## unimolecular gas-phase decomposition of Pt(C$_{2}$H$_{4}$)(CO)$_{3}$ to Pt(CO)$_{3}$ + C$_{2}$H$_{4}$
PBE0-D3(BJ)//ωB97X-D3(BJ) results
remark: not checked against measurements
bond dissociation energy at 0 K: 0.41 eV

## gas-phase dissociation Ir(allyl)(CO) → Ir(allyl) + CO
r2SCAN-D4//ωB97X-D3(BJ) results
remark: not checked against measurements
bond dissociation energy at 0 K: 2.94 eV

## gas-phase dissociation Hf(OMe)2 → Hf(OMe) + OCH3
ωB97M-V//ωB97X-D3(BJ) results
remark: not checked against measurements
bond dissociation energy at 0 K: 5.12 eV

## gas-phase dissociation BEtCl → BCl + C2H5
B2GP-PLYP-D3(BJ)//ωB97X-D3(BJ) results
remark: not checked against measurements
bond dissociation energy at 0 K: 2.68 eV